We ran DFT-LDA on C10H10F6IN2P (C2/m, monoclinic) (-1.5% (100) biaxial strain, out-of-plane dimension fixed) and found that its harmonic mean of the directional hole effective masses is 1.587 m₀.
We ran r²SCAN on zinc-blende BeTe (-2.4% [110] uniaxial strain) and found that its harmonic mean of the directional hole effective masses is 0.285 m₀, its elastic strain energy is 4.626 meV/atom and its σ (uniaxial, tension positive) is -2.785 GPa.
We ran r²SCAN on SrO2 (I4/mmm) (at 3 GPa) (remark: doubtful) and found that its harmonic mean of the directional hole effective masses is 2.359 m₀.
When Mg2CuInSe4 (I-4) (at 6 GPa) is calculated with GGA-PBEsol, the harmonic mean of the directional hole effective masses is 0.408 m₀.
We ran r2SCAN+D3(BJ) on SiCl2F3I (Cmce, orthorhombic) (under an applied pressure of 0.5 GPa) and found that its harmonic mean of the directional hole effective masses is 1.305 m₀.
When Ti2ZrPb3O9 (P4/mmm, tetragonal) (under an applied pressure of 6 GPa) is calculated with GGA-PBEsol, the harmonic mean of the directional hole effective masses is 0.405 m₀.
When Zn4O3S (I-42m, tetragonal) (-0.8% [110] uniaxial strain) is calculated with GGA-PBEsol, the harmonic mean of the directional hole effective masses is 0.431 m₀, the elastic strain energy is 0.302 meV/atom and the σ (uniaxial, tension positive) is -0.835 GPa.
We ran HSE on AlLuH4F2 (I4/mmm, tetragonal) (remark: doubtful) and found that its harmonic mean of the directional hole effective masses is 0.670 m₀.
We ran rSCAN on LiN3 (R-3m) (remark: doubtful) and found that its harmonic mean of the directional hole effective masses is 1.956 m₀.
We ran r²SCAN on Cu2Mo2O7 (P-1) and found that its harmonic mean of the directional hole effective masses is 1.894 m₀, its Hill-averaged shear modulus GH is 21.98 GPa, its VRH Young's modulus is 60.03 GPa, its Poisson's ratio (Voigt–Reuss–Hill average) is 0.365 and its longitudinal sound velocity vl (polycrystalline) is 4.411 km s⁻¹.
When AgK3H4 (Imm2, orthorhombic) is calculated with HLE16 (remark: doubtful), the harmonic mean of the directional hole effective masses is 2.250 m₀.
When CdNaI3 (R-3, rhombohedral) (biaxially strained by +1% in the (0001) plane) is calculated with vdW-DF2, the harmonic mean of the directional hole effective masses is 1.546 m₀, the elastic strain energy is 0.517 meV/atom and the mean in-plane normal stress in the tension-positive convention is 0.270 GPa.
When ordered In0.2Ga0.8P0.2As0.8 (R3m, rhombohedral) (under an applied pressure of 6 GPa) is calculated with GGA-PBEsol, the harmonic mean of the directional hole effective masses is 0.149 m₀.
We ran r²SCAN on InGeP (P3m1, trigonal) (constrained to the AlGeP lattice) and found that its harmonic mean of the directional hole effective masses is 0.155 m₀ and its median optical transition energy E_med is 4.552 eV.
When BiSeI (P2_1/m, monoclinic) (biaxially strained by -0.5% in the (100) plane) is calculated with mBEEF, the harmonic mean of the directional hole effective masses is 2.147 m₀.
We ran GGA-PBEsol on SnTiBa2O6 (P4/mmm, tetragonal) (shear strain of +5.4% between the [001] and [110] directions) and found that its harmonic mean of the directional hole effective masses is 1.107 m₀, its elastic strain energy is 13.23 meV/atom and its σ_shear is 5.908 GPa.
We ran rev-vdW-DF2 on Bi2S2Se (R-3m, rhombohedral) and found that its harmonic mean of the directional hole effective masses is 0.405 m₀, its Hill-averaged shear modulus GH is 21.40 GPa, its VRH Young's modulus is 53.32 GPa, its elastic modulus C11 is 86.51 GPa and its elastic modulus C12 is 26.12 GPa.
When H3PSe4 (Cm, monoclinic) is calculated with GLLB-SC, the harmonic mean of the directional hole effective masses is 1.343 m₀.
We ran r2SCAN+rVV10 on C4H9N (P2_1/c, monoclinic) (shear strain of +6.75% between the [100] and [010] directions) (remark: doubtful: the cell may not be fully relaxed) and found that its harmonic mean of the directional hole effective masses is 2.901 m₀.
When MoZnO4 (I4_1/a, tetragonal) is calculated with r²SCAN, the harmonic mean of the directional hole effective masses is 2.953 m₀.
We ran TASK on ZrMo2S8 (P-3m1) and found that its harmonic mean of the directional hole effective masses is 0.760 m₀.
When Ga3AlPAs3 (P3m1) (+1% biaxial strain in the (10-10) plane) is calculated with r²SCAN, the harmonic mean of the directional hole effective masses is 0.202 m₀, the elastic strain energy is 2.210 meV/atom and the mean in-plane normal stress in the tension-positive convention is 1.654 GPa.
We ran GGA-PBEsol on NpNa5O6 (C2/m, monoclinic) (biaxially strained by +0.75% in the (100) plane) and found that its harmonic mean of the directional hole effective masses is 3.197 m₀, its elastic strain energy is 0.531 meV/atom and its mean in-plane normal stress in the tension-positive convention is 0.880 GPa.
When MgSr2H6 (P-3m1, trigonal) (-1% [11-20] uniaxial strain) is calculated with GGA-PBEsol (remark: doubtful), the harmonic mean of the directional hole effective masses is 0.779 m₀.
When C2N4O4Se3 (C2/c, monoclinic) is calculated with r2SCAN+D3(BJ), the harmonic mean of the directional hole effective masses is 3.539 m₀.
When AlB4N5 (I-4m2, tetragonal) (biaxially strained by -1% in the (100) plane) is calculated with r²SCAN, the harmonic mean of the directional hole effective masses is 0.944 m₀, the elastic strain energy is 4.066 meV/atom and the mean in-plane normal stress in the tension-positive convention is -9.318 GPa.
When AuCs2H5 (I4mm, tetragonal) (-3% (001) biaxial strain, out-of-plane dimension fixed) is calculated with GGA-PBEsol, the harmonic mean of the directional hole effective masses is 1.074 m₀, the elastic strain energy is 4.080 meV/atom and the mean in-plane normal stress in the tension-positive convention is -0.896 GPa.
When TiMg6O8 (Fm-3m, cubic) (+2% [001] uniaxial strain) is calculated with DFT-LDA, the harmonic mean of the directional hole effective masses is 1.800 m₀, the elastic strain energy is 2.459 meV/atom and the σ (uniaxial, tension positive) is 4.207 GPa.
When C30H36Br2N2O4 (P-1) is calculated with rVV10 (remark: doubtful), the harmonic mean of the directional hole effective masses is 3.427 m₀.
We ran LMBJ on BiPbAsSe5 (P-1, triclinic) and found that its harmonic mean of the directional hole effective masses is 0.901 m₀.
We ran GGA-PBEsol on Al2Cd2O5 (R3m, rhombohedral) and found that its harmonic mean of the directional hole effective masses is 2.547 m₀.
We ran r²SCAN on ordered Cd0.25Zn0.5Hg0.25S (I-4, tetragonal) and found that its harmonic mean of the directional hole effective masses is 0.402 m₀.